| compound | symmetry | system | method | remark | result |
|---|---|---|---|---|---|
| copper dialuminide | I4/mcm | Rh substituting for Al, rich conditions defined by equilibrium with the elemental solids or by vacancy formation energies falling to zero, other intermetallic or compound phases disregarded | optB86b-vdW on r2SCAN geometries | not checked against measurements | Rh impurity formation energy in the Cu-rich limit, referenced to bulk Rh -0.71 eV; Rh impurity formation energy in the Al-rich limit, referenced to bulk Rh -0.47 eV |
| compacted SiO2 glass | - | one Ne atom, at one cell's lowest site, centred 3.02 Å from the nearest atom of the undisturbed glass, closest contacts Ne to O 3.03 Å and Ne to O 3.03 Å | PBE0-D3(BJ) on r2SCAN+rVV10 geometries | not checked against measurements; the glass is a bond-switching model | E_sol (vs. free gas, < 0 if bound) -0.08 eV |
| titanium disilicide | Cmcm | oxygen trapped by the silicon vacancy, minimum-energy V_Si site, O neighbors: 1 Si + 2 Ti, incl. E_f(V_Si), μ_O from O2(g), μ_Si from elemental Si | r2SCAN meta-GGA | not checked against measurements | dissolution energy neglecting zero-point vibrations -1.17 eV; heat of solution with zero-point correction -1.15 eV |
| fluorinated silica glass (SiOF) at 7 at.% F (simulated as Si36F8O68) | - | one Xe atom, most stable site in a single supercell, center 3.01 Å from the nearest unperturbed host atom, shortest guest–host distance d(Xe–F) = 3.14 Å | PBE0-D3(BJ) on r2SCAN+rVV10 geometries | not checked against measurements; the glass is a bond-switching model | E_sol (vs. free gas, < 0 if bound) -0.29 eV |
| molybdenum disilicide | I4/mmm | Ni substituting for Si, rich conditions defined by equilibrium with the elemental solids or by vacancy formation energies falling to zero, other intermetallic or compound phases disregarded | PBEsol on r2SCAN geometries | not checked against measurements; may not be converged with the cell's size | Ni impurity formation energy in the Mo-rich limit, referenced to bulk Ni 0.75 eV; Ni impurity formation energy in the Si-rich limit, referenced to bulk Ni 1.65 eV |
| an extra Cu atom in amorphous Al3O3N | - | charge -1, Fermi level at mid-gap, mean over cells' lowest sites | r2SCAN+rVV10 on r2SCAN geometries | not checked against measurements; a learned potential made the glass | solution energy relative to bulk Cu 3.47 eV; solution energy relative to a free Cu atom -0.67 eV |
| Ru interstitial in a-Al2SiO5 | - | q = +2, EF = Eg/2 above the VBM, average of the lowest-energy sites of all cells | PBEsol on r2SCAN geometries | not checked against measurements; a learned potential made the glass; this method may prefer other sites | solution energy relative to bulk Ru 4.99 eV; solution energy relative to a free Ru atom -2.77 eV |
| interstitial Mo in Si-rich a-SiN:H (13 at.% H) | - | in the 0 charge state, mean over the most stable site of each cell | HSE06 on r2SCAN geometries | not checked against measurements; the glass is a bond-switching model | solution energy relative to a free Mo atom -3.31 eV |
| Si30C10O55H30 supercell representing OSG (SiCOH) with 1 terminal methyl per 3 Si | - | one CH4 molecule, guest in the most stable position of one cell, its centre 2.55 Å from the nearest atom of the empty glass, nearest guest–host pair H–H at 2.41 Å | r2SCAN on r2SCAN+rVV10 geometries | not checked against measurements; the glass is a bond-switching model | E_sol (vs. free gas, < 0 if bound) -0.07 eV |
| In interstitial in a-InGaZnO4 | - | q = +3, EF = Eg/2 above the VBM, average of the lowest-energy sites of all cells | PBEsol on r2SCAN geometries | not checked against measurements; a learned potential made the glass | solution energy relative to bulk In -2.73 eV; solution energy relative to a free In atom -5.45 eV |
| tantalum metal | Im-3m | interstitial Cu | optB86b-vdW on r2SCAN geometries | not checked against measurements | solution energy of Cu relative to bulk Cu 3.71 eV |
| amorphous silicon oxycarbide with 9% C and no H (modelled as Si42C10O64) | - | one HF molecule, at one cell's lowest site, centred 2.59 Å from the nearest atom of the undisturbed glass, closest contact H to O 1.71 Å | r2SCAN+rVV10 | not checked against measurements; the glass is a bond-switching model; for the intact gas, which may also react with the glass | E_sol (vs. free gas, < 0 if bound) -0.55 eV; zero-point energy correction to the solution energy 0.07 eV |
| zirconium mononitride | Fm-3m | Ti substituting for Zr | PBEsol on r2SCAN geometries | not checked against measurements | heat of solution of titanium (references: bulk Ti and bulk Zr) 0.45 eV |
| an extra Ru atom in borosilicate glass with four B to 15 Si | - | charge +1, Fermi level at mid-gap, mean over cells' lowest sites | r2SCAN+rVV10 on r2SCAN geometries | not checked against measurements; the glass is a bond-switching model | solution energy relative to bulk Ru 4.80 eV; solution energy relative to a free Ru atom -1.87 eV |
| titanium trialuminide | I4/mmm | Zr substituting for Ti, rich conditions defined by equilibrium with the elemental solids or by vacancy formation energies falling to zero, other intermetallic or compound phases disregarded | r2SCAN meta-GGA | not checked against measurements | Zr impurity formation energy in the Ti-rich limit, referenced to bulk Zr -0.07 eV; Zr impurity formation energy in the Al-rich limit, referenced to bulk Zr -1.81 eV |
| tungsten carbide | P-6m2 | Co substituting for W | PBEsol on r2SCAN geometries | not checked against measurements | heat of solution of cobalt (references: bulk Co and bulk W) 2.69 eV |
| an extra Au atom in amorphous Ta75Si25 | - | relaxed from the largest voids, mean over sites | r2SCAN meta-GGA | not checked against measurements; a learned potential made the glass | solution energy relative to bulk Au 1.54 eV |
| Cu interstitial in a-Nb2O5 | - | q = +1, EF = Eg/2 above the VBM, average of the lowest-energy sites of all cells | r2SCAN meta-GGA | not checked against measurements; a learned potential made the glass; the glass settled further in some cells | solution energy relative to bulk Cu -0.23 eV; solution energy relative to a free Cu atom -4.13 eV |
| platinum dialuminide | Fm-3m | hydrogen trapped by the aluminum vacancy, H adjacent to 1 Pt and 1 Al, including the cost of creating the Al vacancy, relative to gas-phase H2 and pure aluminum | PBEsol on rescaled r2SCAN geometries | not checked against measurements | dissolution energy neglecting zero-point vibrations 2.38 eV; E_sol incl. r2SCAN ZPE 2.40 eV |
| extra magnesium atom in sp² amorphous BN | - | q = +2, EF = Eg/2 above the VBM, average of the lowest-energy sites of all cells | r2SCAN+rVV10 on r2SCAN geometries | not checked against measurements; the glass is a bond-switching model; the glass settled further in some cells | solution energy relative to bulk Mg -0.30 eV; solution energy relative to a free Mg atom -2.12 eV |
| palladium | Fm-3m | interstitial N, preferred site, N chemical potential from N2(g) | PBEsol on rescaled r2SCAN geometries | the same calculation in r2SCAN missed its lab check on heats of solution; run without spin, though r2SCAN would give the crystal moments | dissolution energy neglecting zero-point vibrations 1.11 eV; E_sol incl. r2SCAN ZPE 1.11 eV |
| titanium diboride | P6/mmm | interstitial W | optB86b-vdW on r2SCAN geometries | not checked against measurements; may not be converged with the cell's size; it pushes an atom of Ti off its site | solution energy of W relative to bulk W 12.66 eV |
| scandium trialuminide | Pm-3m | hydrogen trapped by the aluminum vacancy, H with 1 Al and 2 Sc neighbors, including Al vacancy formation, chemical potentials from gaseous H2 for H and the pure element for Al | r2SCAN+rVV10 on rescaled r2SCAN geometries | not checked against measurements | dissolution energy neglecting zero-point vibrations 1.62 eV; E_sol incl. r2SCAN ZPE 1.64 eV |
| TiAlN2 | I41/amd | interstitial H, most stable site, H taken from H2 gas | r2SCAN+rVV10 on rescaled r2SCAN geometries | not checked against measurements | dissolution energy neglecting zero-point vibrations 2.53 eV; E_sol incl. r2SCAN ZPE 2.67 eV |